nickel arsenide (10-11) (P63/mmc) grown on zinc sulfide (110) (F-43m) was studied in r2SCAN+rVV10 (remark: this method failed a lab check: work of separation), where its work per unit area to separate the interface into two free surfaces equals 0.982 J m⁻².
Within r2SCAN+rVV10 with HSE06 band edges, a film of nickel carbide (01-12) (R-3c) on magnesium antimonate (101) (P42/mnm) (remark: this method failed a lab check: a barrier's change between two metals on one substrate) is found to have an n-type barrier height of 0.474 eV and a p-type barrier height of 2.80 eV.
Within r²SCAN, NbV2W7 in #10 is found to have a density of 15.81 g cm⁻³, a formation energy with respect to competing phases of 24 meV/atom, a cohesive energy per atom of 7.22 eV per atom and a density of states at the Fermi level of 0.45 per eV per atom.
Within r2SCAN+rVV10, MnGa(001) (P4/mmm) grown on zinc sulfide (100) (F-43m) (remark: this method failed a lab check: work of separation) is found to have a work per unit area to separate the interface into two free surfaces of 2.15 J m⁻².
Within r²SCAN, Sc3InB4 in #187 is found to have a magnetic moment of 0.00 μ_B/atom.
β-TeO3 was studied in an estimate of the branch point (r2SCAN+rVV10), where its branch-point energy E_BP above the valence-band edge equals 3.13 eV.
cesium fluoride (100) (Fm-3m) grown on Ba2PdF6(100) (Cmce) was studied in r2SCAN+rVV10, where its work per unit area to separate the interface into two free surfaces equals 0.562 J m⁻², its minimum distance across the interface d_min equals 2.72 Å and its interface dipole (ID) equals -1.99 eV.
Within r2SCAN with hybrid band edges, a-Al0.7P0.3O1.8/gallium nitride (remark: a learned potential made the glass) is found to have a band offset VBM(GaN) − VBM(Al0.7P0.3O1.8) of 2.12 eV.
Within r2SCAN+rVV10 with HSE06 band edges, sodium chloride (110) (Fm-3m) on lanthanum ferrite (100) (Pnma) is found to have a band offset VBM(NaCl) − VBM(LaFeO3) of -1.23 eV and a band offset CBM(NaCl) − CBM(LaFeO3) of 1.79 eV.
Within r2SCAN+rVV10, tin dioxide (110) (P42/mnm) grown on gallium nitride (10-10) (P63mc) is found to have a work per unit area to separate the interface into two free surfaces of 1.39 J m⁻², a minimum distance across the interface d_min of 1.84 Å and an interface dipole (ID) of 0.977 eV.
calcium stannate (001) (Pnma) on barium magnesium tungstate (110) (Fm-3m), coincidence cell 2 was studied in r2SCAN+rVV10 with HSE06 band edges, where its band offset VBM(CaSnO3) − VBM(Ba2MgWO6) equals -0.847 eV and its band offset CBM(CaSnO3) − CBM(Ba2MgWO6) equals -0.928 eV.
Within r2SCAN+rVV10, lanthanum(111) on an yttrium oxyfluoride (0001) substrate is found to have an interfacial separation of 2.50 Å.
alumina(0001) (R-3c) on molybdenum disulfide (0001) (P63/mmc) was studied in r2SCAN+rVV10 with HSE06 band edges, where its band offset VBM(Al2O3) − VBM(MoS2) equals -1.67 eV and its band offset CBM(Al2O3) − CBM(MoS2) equals 5.08 eV.
4H SiC(11-20) on Pna21 MgSiN2(010) was studied in r2SCAN+rVV10 with HSE06 band edges, where its band offset VBM(SiC) − VBM(MgSiN2) equals 2.00 eV and its band offset CBM(SiC) − CBM(MgSiN2) equals -0.445 eV.
Within r2SCAN+rVV10, iridium(001) on an yttrium fluoride (010) substrate (remark: this method failed a lab check: a work of adhesion's change between two substrates) is found to have a reversible work per unit area to separate the interface into two free surfaces of 0.490 J m⁻², an adhesion work (no more than twice the surface energy of the metal) of 0.495 J m⁻² and a Young–Dupré contact angle of 149 °.
Within HSE06+SOC, GaAs0.25P0.1875Sb0.5625/AlP on Al0.5625Ga0.4375As(110) is found to have a band offset CBM(AlP) − CBM(GaAs0.25P0.1875Sb0.5625) of -0.194 eV, a band offset VBM(GaAs0.25P0.1875Sb0.5625) − VBM(AlP) of 1.58 eV, a theoretical band gap of GaAs0.25P0.1875Sb0.5625 of 0.658 eV and a theoretical band gap of AlP of 2.04 eV.